Calculated properties

Al replacing Sn (Al(Sn)) in tetragonal rutile SnO₂ (at the allowed chemical potentials that minimize its formation energy) was studied in r²SCAN with HSE06 band edges (remark: further charges may be stable), where its formation energy with Fermi level in mid gap equals 1.73 eV.
Within HSE06, Y on Zr's site next to interstitial H in monoclinic ZrO2 (space group P21/c) is found to have a binding energy (positive if they attract) (Fermi level at mid-gap) of 0.34 eV, a binding energy (positive if they attract) (Fermi level at the conduction band's bottom) of -0.10 eV and a binding energy (positive if they attract) (between neutral defects) of 4.87 eV.
Within r²SCAN, V₅Ga₂C₃ (space group R-3m) is found to have a nearest neighbours (V–C) of 1.99 Å and a nearest neighbours (V–Ga) of 2.69 Å.
A random solid solution of ScS₀.₇₃₃As₀.₂₆₇ (space group Fm-3m) was studied in r²SCAN, where its mixing energy equals -10.2 meV/atom, its interaction parameter equals -0.104 eV per shared site, its density equals 3.98 g/cm³ and its volume above Vegard's law equals 0.3 %.
Within r²SCAN+rVV10, the (100) surface plane of C₂₄H₃₂CuN₄O₆ (space group P-1) (top layer H (out of CH₃), then H (out of CH₂), CH (out of CH₂), H, CO, CH₂ (out of CH₃) and H) is found to have a moment within spheres of topmost atoms (Cu) of 0.66 μB.
Within r²SCAN, the (0001) surface of ZnFeIrO6 (space group P-31c) (ending in half a plane of Zn over 3 O) is found to have an outer atoms move out from slab middle (Zn) of -0.83 Å.
Al diffusing interstitially in zinc-blende BN (charge state +1) was studied in r²SCAN (remark: At the highest saddle the closed shell isn't the lowest electronic state), where its migration barrier (in all three dimensions) equals 4.08 eV.
The (210) surface plane of GaNb₃O₉ (space group Pmc2₁) (top layer 2 O, then O, from the bulk band edges) was studied in r²SCAN, where its electron affinity equals 4.90 eV.
Mg migration by the vacancy mechanism in Mg5TeSe4 (space group I-4m2) (charge: 2, path: the easiest that leads in all three directions) was studied in r²SCAN+rVV10 on a learned potential's paths, where its migration barrier in all three directions equals 0.86 eV.
Within r²SCAN+rVV10 with HSE06 band edges, N replacing O (N(O)) in C₄H₄CaO₆ (space group C2/c) (Wyckoff site 8f, x = 0.05, y = 0.34, z = 0.99, chemical potentials fixed by the decomposition phases) is found to have a formation energy with Fermi level in mid gap of 2.42 eV.
Within r²SCAN with HSE06 band edges, interstitial H in Y3AlO6 (space group Cmc21) is found to have a transition level above valence band (+1/-1) of 3.46 eV and a transition level below conduction band (+1/-1) of 2.61 eV.
Within HSE06, F replacing Se (F(Se)) in Zn₄Se₃S (space group R3m) (site at 0 0 0.81, multiplicity 3, Wyckoff letter a) is found to have a transition level above valence band (+1/-1) of 2.05 eV and a transition level below conduction band (+1/-1) of 0.42 eV.
SiTe (space group C2) was studied in HSE06, where its computed layer band gap equals 1.14 eV.
Within HSE06, S replacing O complexed with a Zn interstitial (S(O)–Znᵢ) in ZnO is found to have a binding energy (positive if they attract) (Fermi level at mid-gap) of 0.24 eV, a binding energy (positive if they attract) (Fermi level at the conduction band's bottom) of 0.24 eV and a binding energy (positive if they attract) (between neutral defects) of 0.24 eV.
Within r²SCAN, the (001) surface plane of ZrCoSi (space group Pnma) (top layer Zr, then Si) is found to have an outer atoms move out from slab middle (Zr) of -0.21 Å.
The (010) surface of Tl4S3 (space group P21/c) (ending in half a plane of Tl over S) was studied in r²SCAN+rVV10, where its outer atoms move out from slab middle (Tl) equals -0.30 Å.
The (10-10) surface plane of La₃MnGaS₇ (space group P6₃) (top layer a half layer of Mn, then S) was studied in r²SCAN, where its surface energy equals 0.76 J/m².
Within HSE06, the (001) surface plane of NaLi₃(NH₂)₄ (space group I-4) (top layer a half layer of Na, then 2 H, from the bulk band edges) is found to have an electron affinity of 0.72 eV.
F on S's site in AgZn2AlS4 (space group I-42m) (in the growth that favours it most) was studied in r²SCAN with HSE06 band edges (remark: further charges may be stable), where its formation energy with Fermi level at valence band top (charge +1) equals 0.28 eV and its formation energy with Fermi level at valence band top (charge -1) equals 4.99 eV.
The (100) surface plane of calcium titanate-type MgAl₂O₄ (top layer MgAl₂O₄, then MgAl₂O₄, from the bulk band edges) was studied in r²SCAN, where its ionization potential equals 6.57 eV.
Within HSE06, the (101) surface plane of C₅H₁₀N₇NaO₂ (space group P-1) (top layer H₂O, then N, from the bulk band edges) is found to have an electron affinity of 1.30 eV.
The (01-15) surface plane of BaNi₂(PO₄)₂ (space group R-3) (top layer O, then O, from the bulk band edges) was studied in HSE06, where its electron affinity equals 2.89 eV.
Cr diffusing interstitially in ZnSe (charge state +1, unpaired electrons: 5) was studied in HSE06, where its migration barrier (in all three dimensions) equals 0.42 eV.
Within r²SCAN, the (100) surface plane of YSe₂ (space group P2₁/c) (top layer a half layer of Se, then Y, from the bulk band edges) is found to have an electron affinity of 5.50 eV.
Within r²SCAN+rVV10, the (110) surface of Pr2USe5 (space group Pnma) (ending in Se over Se, Se, Se and 2 Pr) (remark: 4f moments left out) is found to have a moment within spheres of topmost atoms (U) of 2.03 μB.
Within HSE06, Cl replacing O (Cl(O)) in Y₃ScO₆ (space group Ia-3) is found to have a transition level above valence band (+1/0) of 4.70 eV, a transition level below conduction band (+1/0) of 0.67 eV, a transition level above valence band (0/-1) of 5.05 eV and a transition level below conduction band (0/-1) of 0.31 eV.
Within r²SCAN, Lu replacing Hf complexed with Lu replacing Hf (Lu(Hf)–Lu(Hf)) in monoclinic HfO₂ is found to have a binding energy (positive if they attract) (Lu_Hf(-1) + Lu_Hf(-1) → Lu_Hf–Lu_Hf(-2)) of -0.19 eV.
Within r²SCAN with HSE06 band edges, Be vacancy in BeZnSn2As4 (space group I-4) is found to have a zero phonon line (electron capture at charge 0) of 0.73 eV and a relaxation energy (electron capture at charge 0) of 0.99 eV.
Within r²SCAN+rVV10 with HSE06 band edges, a Te-site vacancy (V(Te)) in CsNaTe (space group P4/nmm) (remark: further charges may be stable) is found to have an emission width at 300 K (electron capture at charge +2) of 0.37 eV.
Within HSE06, Ga vacancy in ZnGa2GeN4 (space group I-42m) is found to have a transition level above valence band (+3/+2) of 0.47 eV, a transition level below conduction band (+3/+2) of 2.52 eV, a transition level above valence band (0/-1) of 1.51 eV, a transition level below conduction band (0/-1) of 1.48 eV, a transition level above valence band (-1/-2) of 1.71 eV and a transition level below conduction band (-1/-2) of 1.28 eV.
Within HSE06, the (10-11) surface plane of Ba₃MnNb₂O₉ (space group P-3m1) (top layer a half layer of MnO₂, then BaO, from the bulk band edges) is found to have an electron affinity of 1.74 eV.
Experimentally, Sb2Se3 (Pnma) has an electron affinity of 4.15 eV. Within r²SCAN+rVV10, the (01-12) surface plane of Sb₂Se₃ (space group R-3c) (top layer Se, then Sb, from the bulk band edges) is found to have an electron affinity of 4.38 eV.